First-principles data

When the SH⁺ + WF5 + 2e⁻ fragmentation channel of gas-phase WF5(SH) under electron impact is calculated with r²SCAN-D4//ωB97X-D3(BJ) (remark: not checked against measurements), the thermochemical threshold energy at 0 K is 13.04 eV.

We ran r²SCAN+rVV10//rev-vdW-DF2 on CH3N(CH)CH3/Co(0001) (remark: the same calculation in rev-vdW-DF2 missed its lab check) and found that its formation energy (against CH4(g), NH3(g) and H2(g)) is 2.92 eV.

When the gas-phase reaction N(CH3)3 → N(CH3)2 + CH3 is calculated with r²SCAN-D4//PBE0-D3(BJ), the reaction enthalpy at 298 K is 289.3 kJ/mol.

When CH3CCH* → CH2CCH* + H* on Mo(110) is calculated with rev-vdW-DF2 (remark: not checked against measurements), the reaction energy (each species adsorbed separately) is 0.11 eV.

When gaseous SbCl2 is calculated with PBE0-D3(BJ), the Sb-Cl distance (centre to ligand) is 2.336 Å, the intrinsic atomic orbital charge on the central Sb is 0.70 e and the Bader charge on the central Sb is 1.08 e.

We ran ωB97M-V/C-PCM//B3LYP-D4 on the aqueous cleavage of the Si-Si bond of Si(OH)-Si at a corner of a ten-atom cage cut from silicon and capped with H, as on a (111) face (a cluster model of silicon) by HF (3 additional explicit water molecules, 1 M etchant, associative mechanism) (remark: this method missed its lab check; in ωB97M-V/SMD it lies below a neighboring minimum, so is no barrier from that side) and found that its Gibbs energy of the first transition state relative to the separated reactants (Si-F forms and 2 H transfers, 25 °C) is 70.4 kJ/mol.

We ran transition-state theory on r²SCAN+rVV10 on MoCl5 adsorbed on amorphous SiO2 with 4.1 OH/nm² (supercell area 1.45 nm², p_gas = 10 Pa) (remark: not checked against measurements; one patch of a glass that a learned potential made; the slab has a lower form) and found that its log10 of the equilibrium fractional coverage by the intact molecule, ignoring reactions (250 °C) is -4.2.

When Y on In's site in InAl7N8 (Cm) (an ordered alloy) is calculated with DD-RSH-CAM, the lowest stable charge is 0.00 e.

We ran r²SCAN with HSE06 band edges on chlorine at an interstitial site in ferroelectric lithium metatantalate (under the most favourable growth conditions for the dopant, Δμ_Cl = -1.2 eV relative to the elemental phase) (remark: a lower state may be missing; an unsure finite-size correction; not checked against measurements) and found that its formation energy with Fermi level at valence band top (charge +5) is -2.90 eV and its formation energy with Fermi level at valence band top (charge +4) is -1.96 eV.

When B on Ge's site next to a vacancy of Si in zinc-blende SiGe (F-43m) (an ordered alloy, net spin 1 μB at charge 0 and 2 μB at charge -1) is calculated with HISS (remark: the spin is unsure; this method missed its lab check), the transition level above valence band (0/-1) is 0.57 eV and the transition level below conduction band (0/-1) is 0.78 eV.

When the reactant-side complex (gas-phase protolysis, CuCl + N2H4 → Cu(NH2NH) + HCl) (multiplicity = 1) is calculated with PW6B95-D3(BJ)//ωB97X-D3(BJ) (remark: not checked against measurements), the enthalpy at 298 K relative to the separated reactants is -153.3 kJ/mol.

We ran ωB97M-V//ωB97X-D3(BJ) on the gas-phase dissociative ionization e⁻ + MoO2MeCl → Mo(O)MeCl + O⁺ + 2 e⁻ (remark: not checked against measurements) and found that its thermochemical threshold energy at 0 K is 19.94 eV.

We ran PBEsol on antimony substituting for molybdenum in α-moly disilicide (remark: not checked against measurements) and found that its relaxation volume is 15.2 Å³, its slope of the formation energy with tensile biaxial strain in the (001) plane is -382 meV/% and its slope of the formation energy with tensile strain under uniaxial stress along [100] is -141 meV/%.

When a neutral Zn atom on Ga's site in 2×2 Ga adatom structure of clean GaN(0001) (1.05 nm² simulation cell) is calculated with HSE06-D3(BJ)//r²SCAN+rVV10 (remark: r2SCAN+rVV10 missed its lab check; the polar slab has an unscreened field), the segregation energy from the fifth atomic layer to an adatom's place (negative if favourable) is -0.45 eV, the segregation energy from the fifth atomic layer to the top atomic layer (a site that bears an adatom) (negative if favourable) is -0.54 eV, the segregation energy from the fifth atomic layer to the top atomic layer (a threefold site) (negative if favourable) is -0.68 eV and the segregation energy from the fifth atomic layer to the third atomic layer (negative if favourable) is -0.18 eV.

When HgCd2 (I4/mmm, tetragonal) (r2SCAN lattice parameters and atomic positions) is calculated with r2SCAN, the mean Fermi velocity is 14.2 ×10⁵ m/s.

When Zn on Si's site in Si2N2O (Cmc21) (net spin 2 μB at charge 0 and 1 μB at charge -1, in a metastable form at charge -1) is calculated with DD-r²SCAN + one-dimensional multiphonon theory with HSE06 coupling (remark: from an extrapolated curve; near or past the s-wave limit, so it only shows fast capture; such values missed their lab check badly, and real capture can be far faster), the direct multiphonon capture cross-section at 300 K (hole capture at charge -1) is 7.4e-16 cm².